When SrPbTi2O6 (I-42m) is calculated with AM05, the calculated lowest direct bandgap is 1.963 eV. We ran hybrid DFT (HSE06) on trigonal YAlO₃ (P3m1) and found that its calculated lowest direct bandgap is 4.495 eV. We ran DFT (LDA) on Ba2SrTi3O9 (Cmmm) and found that its calculated lowest direct bandgap is 1.854 eV. We ran hybrid DFT (HSE06) on a sheet of SnGeSe2 (remark: doubtful: the k-points may have missed a band edge, or a crossing of bands) and found that its calculated lowest direct bandgap is 1.690 eV. When LiAsF6 (R-3) is calculated with PBE0@PBE, the calculated lowest direct bandgap is 9.046 eV. We ran HSE03 on GeSiO4 (Cmmm) (-1.2% uniaxial strain along [100]) and found that its calculated lowest direct bandgap is 4.471 eV. We ran hybrid DFT (HSE06) on 15R-ZnS (R3m) (P = 6 GPa) and found that its calculated lowest direct bandgap is 3.818 eV. Experimentally, ZnS (zincblende, F-43m) at ambient pressure has a band gap of 3.7 eV (300 K). We ran SCAN on a 2D slab of GeP and found that its calculated lowest direct bandgap is 1.997 eV. We ran PBE0@PBE on monoclinic SnSi₁₁ (Cm) (-1.5% strain applied along the [001] axis) and found that its calculated lowest direct bandgap is 1.713 eV. We ran PBE0 on zinc-blende ZnSe and found that its calculated lowest direct bandgap is 2.977 eV. Experiment gives it a band gap of 2.8 eV (0 K). When orthorhombic MgGeO₂ (Cmc2₁) (uniaxially strained by +1.5% along [010], zero transverse strain) is calculated with rev-vdW-DF2, the calculated lowest direct bandgap is 2.415 eV. We ran HSE06@PBE on bixbyite In₂O₃ ((001) in-plane biaxial strain of -3%) and found that its calculated lowest direct bandgap is 2.608 eV. As measured, unstrained In2O3 (bixbyite, Ia-3) has an optical gap of 3.71 eV. When defect chalcopyrite Ga₂CdTe₄ ((001) in-plane biaxial strain of +2.4%) is calculated with DFT-PBEsol, the calculated lowest direct bandgap is 1.113 eV. We ran PBE0 on trigonal Sn₃SeTe₂ (P3̄m1) (remark: doubtful: the step to a band edge, which was taken from another method's bands, may not hold here) and found that its calculated lowest direct bandgap is 0.333 eV. When orthorhombic ZnSiN₂ ((001) in-plane biaxial strain of -0.5%) is calculated with PBEsol+D3, the calculated lowest direct bandgap is 3.844 eV. We ran PBE0@PBE on thortveitite-type Mg₂As₂O₇ ((010) in-plane biaxial strain of +3%) and found that its calculated lowest direct bandgap is 5.651 eV. When Al2PAs (P3m1) is calculated with DFT-PBE, the calculated lowest direct bandgap is 1.853 eV. When trigonal HfSSe (P3m1) (uniaxially strained by -4.5% along [0001], zero transverse strain) is calculated with DFT (r2SCAN), the calculated lowest direct bandgap is 1.635 eV. We ran PBE0@PBE on GeSn3S5Se3 (Pm) (-0.8% biaxial strain in the (001) plane) and found that its calculated lowest direct bandgap is 1.826 eV. When SiP2O7 (P63/m) (+3% biaxial strain in the (0001) plane) is calculated with HSE06@PBE, the calculated lowest direct bandgap is 7.840 eV. When B12PbSn (P4/mmm) (at 6 GPa) is calculated with optB86b-vdW, the calculated lowest direct bandgap is 0.831 eV. When cubic Ga₃BAs₄ (P4̄3m) is calculated with PBE+D3, the calculated lowest direct bandgap is 0.515 eV. We ran HSEsol on rhombohedral AlGa₂In₂P₅ (R3m) ((0001) in-plane biaxial strain of -3.6%) and found that its calculated lowest direct bandgap is 1.648 eV. We ran DFT-PBE on CaHfO2 (R3m) and found that its calculated lowest direct bandgap is 0.729 eV.